Simulation summary

Within DFT-r2SCAN, Y2ScInN4 (P4/mmm) is found to have a formation energy of -1.48 eV/atom.

NaAlS2 (C2) was studied in DFT (LDA), where its formation energy equals -1.21 eV/atom.

Within MACE-MPA-0 (machine-learned potential), Zn2SiO4 (Cmmm) is found to have a formation energy of -1.95 eV/atom. In the lab, Zn2SiO4 (trigonal, R-3) shows a formation enthalpy of -1642 kJ/mol, or -2.431 eV/atom.

Within DFT-HSE06, Ti6MoAlC4 (P-6m2) is found to have a formation energy of -0.78 eV/atom.

Within PET-OMat-S (machine-learned potential), HgMg3S2Se2 (Pmm2) is found to have a formation energy of -1.03 eV/atom.

LuNbSi (P4/nmm) was studied in DFT-HSE06, where its formation energy equals -0.72 eV/atom.

Within PET-MAD-S 1.6 (machine-learned potential), HgZn2SSe2 (P3m1) is found to have a formation energy of -0.66 eV/atom.

Within optB88-vdW, MgBeCd4Se2Te4 (C2) (remark: doubtful: it includes the strain energy of another functional's geometry) is found to have a formation energy of -0.55 eV/atom.

Within DFT-PBEsol, Cd2SnS3 (Immm) is found to have a formation energy of -0.52 eV/atom.

KNaCdSnS4 (I-4) was studied in DFT (LDA) (remark: doubtful: it relaxed to a cell whose proportions differ from the given one's by over 8%), where its formation energy equals -0.91 eV/atom.

Within r2SCAN+rVV10, Mg2Zn3S2Se3 (R3m) is found to have a formation energy of -1.14 eV/atom.

Within DFT (LDA), Ti3Mo3Ge2Si (P-62m) is found to have a formation energy of -0.57 eV/atom.

KNaLiAlH6 (F-43m) was studied in DFT-PBEsol, where its formation energy equals -0.27 eV/atom.

CuAu2NiIn (P3m1) was studied in SevenNet-0 (machine-learned potential), where its formation energy equals 0.08 eV/atom.

Within BEEF-vdW, Sc2As (P-62m) is found to have a formation energy of -0.92 eV/atom.

GaIn4BAs6 (Cm) was studied in r2SCAN+D3(BJ), where its formation energy equals -0.18 eV/atom.

Within r2SCAN+SOC, Pt3In (Cmmm) is found to have a formation energy of -0.31 eV/atom.

KSbS2 (P-3m1) was studied in SCAN, where its formation energy equals -0.79 eV/atom.

Within DFT-r2SCAN, Ta5Nb3AlGaGe2 (P1) is found to have a formation energy of -0.34 eV/atom.

Within DFT-PBEsol, NaRhSe2 (P-3m1) is found to have a formation energy of -0.71 eV/atom.

ZrTi2SSe5 (Cm) was studied in BEEF-vdW, where its formation energy equals -1.21 eV/atom.

CdAl4P4Se (R3m) was studied in r2SCAN+D3(BJ)-ATM, where its formation energy equals -0.70 eV/atom.

ZrRuRhGa (F-43m) was studied in DFT-PBEsol, where its formation energy equals -0.77 eV/atom.

Within r2SCAN+rVV10, Pd2RhIn3 (P-3m1) is found to have a formation energy of -0.55 eV/atom.

Within PBEsol+D3(BJ), Na2CdSnBr6 (R3) (remark: doubtful: it includes the strain energy of another functional's geometry) is found to have a formation energy of -1.33 eV/atom.

Within DFT-r2SCAN, SrCa2Te3 (P-3m1) is found to have a formation energy of -1.96 eV/atom.

SnWS3Se (P3m1) was studied in rVV10, where its formation energy equals -0.38 eV/atom.

PdAuNiSn (P3m1) was studied in MACE-MPA-0 (machine-learned potential), where its formation energy equals -0.06 eV/atom.

La6As3PSe2 (C2) was studied in r2SCAN+SOC, where its formation energy equals -2.04 eV/atom.

Within DFT-HSE06, Mg4RhCu (I422) is found to have a formation energy of -0.35 eV/atom.

Within rev-vdW-DF2, SrIn5 (P6/mmm) is found to have a formation energy of -0.24 eV/atom.

Zr3WSi2 (Fmm2) was studied in DFT-PBEsol, where its formation energy equals -0.66 eV/atom.